Simulation summary

Task: estimate the SevenNet-0 (machine-learned potential) result for AlB2-type ScZn2.
Answer: ΔEf -0.41 eV per atom

Q: What does optB88-vdW give for MgZn2Se3 (Cmc2_1) (remark: doubtful: it includes the strain energy of another functional's geometry)?
A: The ΔEf is -0.92 eV per atom.

Q: What does N12 give for Sc3Se2Te2 (C2/m)?
A: The ΔEf is -1.34 eV per atom.

Q: What does DFT-r2SCAN give for Ag3TiF7 (Cm)?
A: The ΔEf is -2.31 eV per atom.